Calculations on the gas-phase dissociative ionization e⁻ + LaCl3(NMe3) → LaCl3 + NMe3⁺ + 2 e⁻ with ωB97M-V//ωB97X-D3(BJ) (remark: not checked against measurements) yield a thermochemical threshold energy at 0 K of 9.22 eV.
With PBEsol + harmonic transition-state theory on rescaled r2SCAN geometries and vibrations, we obtain for P diffusing interstitially in iridium monosilicide (Pnma) (kick-out configuration with P in place of Si at the energy minimum, transport along the fastest axis [010], 1 bar P2 atmosphere, hypothetical dilute solution with no compound forming) (remark: not checked against measurements; the lowest interstitial has a host atom off its site, which may take a high barrier to reach; in the undisturbed crystal it would dissolve less, bind to vacancies more strongly and perhaps move faster; one saddle of the network is mostly a move of host atoms, with an assumed prefactor; one hop wasn't confirmed by a DFT saddle, so a barrier may be higher) a log10 of the permeability in atoms/(m s) (100 °C) of -11.3, a log10 of the permeability in atoms/(m s) (400 °C) of 1.3 and a log10 of the permeability in atoms/(m s) (800 °C) of 7.2.
With r2SCAN, we obtain for an O atom (bonded to 2 Ga and 1 Zn; 3.08 Å from the defect) at interstitial H (charge -1; as a hydroxyl; nearest metals Ga at 2.4 Å, Zn at 2.7 Å, Ga at 2.7 Å, Ga at 3.0 Å and Zn at 3.1 Å) in Ga-Zn-O in the amorphous phase (Ga:Zn at. ratio 2:1) (remark: not checked against measurements; a learned potential made the glass; metals trap two of the electrons; without the cell's charged background, about 0.2 eV higher per unit of positive charge; with the core hole its sign may differ) an initial-state O 1s binding-energy shift (relative to its element's mean in the defect-free film) of -0.08 eV and an initial-state O 1s binding-energy shift (relative to the same atom without the defect) of 0.14 eV.
With r2SCAN+rVV10, we obtain for a free-standing (201) slab of antipolar orthorhombic (Pbca) Hf₀.₅Zr₀.₅O₂ with 8 cation layers (indices based on a 10.0 × 5.2 × 5.1 Å unit cell, layered Hf/Zr ordering, 3 adsorbed H₂O per face, 75 Å² surface cell) (remark: this method missed its lab check) a surface energy (mean of both faces, relative to the crystal and free H2O at 0 K) of 0.68 J/m² and an energy change from the bare film (per H2O taken up, negative if favorable) of -1.861 eV.